Within PBEsol, B substituting for C (4-fold site) in SnSi7C2Ge6 (Cm) (1 in 6) is found to have a calculated energy gap between occupied and unoccupied states of 0.000 eV.
Within TPSS, a two-dimensional structure of monoclinic SnFBr (P2$_{1}$/m, no. 11) (3L) is found to have a CBM depth below vacuum of 2.13 eV.
orthorhombic TiWB$_{2}$ (Amm2, no. 38) was studied in MS-B86bl (remark: doubtful: it includes the strain energy of another functional's geometry), where its heat of formation equals -0.77 eV atom⁻¹.
A (11$\bar{2}$0)-oriented surface of trigonal Mo$_{3}$MnGa$_{2}$C$_{2}$ (P3m1, no. 156) (d$_{slab}$ = 4.5 Å) was studied in HSE06, where its magnetic moment equals 0.53 μB/atom.
Within rVV10, monoclinic ZrBrCl (P2$_{1}$/m, no. 11) is found to have a polycrystalline shear modulus in the Voigt-Reuss-Hill approximation of 18.72 GPa, a Hill-averaged Young's modulus of 47.30 GPa and a Hill-averaged Poisson ratio of 0.263.
Within optB88-vdW, $\mathrm{Co_{Ru}}$ (site 4 of 7) in trigonal Ru$_{7}$Ir$_{5}$ (P3m1, no. 156) (dopant: Co, 14.3%) is found to have a density of states within about 0.4 eV of the Fermi energy of 0.992 states/eV per atom, a DOS spin polarization near E$_{F}$ of 0.25 %, a net spin magnetization integrated over the cell of 1.102 μB and a maximum local spin moment of 1.108 μB.
$\mathrm{Br_{Te}}$ in orthorhombic WMo$_{3}$Se$_{6}$Te$_{2}$ (Pmm2, no. 25) (1 out of 4) was studied in HSE06+D3(BJ) (remark: doubtful: it includes the strain energy of another functional's geometry), where its ΔE$_{sub}$ equals 0.56 eV.
Within SOGGA, a (100)-oriented surface of tetragonal In$_{4}$SbTe$_{3}$ (I4/mmm, no. 139) (d$_{slab}$ = 12.3 Å) is found to have an electron work function of 4.43 eV.
Within HSE06, the (001) surface of WVO4 (P-421m) (11.1 Å film) is found to have a maximum local spin moment of 1.720 μB.
Within HSE06, orthorhombic CaAg$_{2}$In$_{5}$ (Immm, no. 71) is found to have a density of states within about 0.4 eV of the Fermi energy of 0.275 states/eV per atom.
Within HSE06, Se substituting for S (site 2 of 2) in La8As3PS4 (R-3m) (1 in 8) is found to have a density of states within about 0.4 eV of the Fermi energy of 0.315 states/eV per atom.
$\mathrm{As_{C}}$ (site 1 of 4) in orthorhombic SnSi$_{5}$C$_{4}$Ge$_{2}$ (Pmm2, no. 25) (1 out of 16) was studied in r2SCAN, where its density of states within about 0.4 eV of the Fermi energy equals 0.104 states/eV per atom.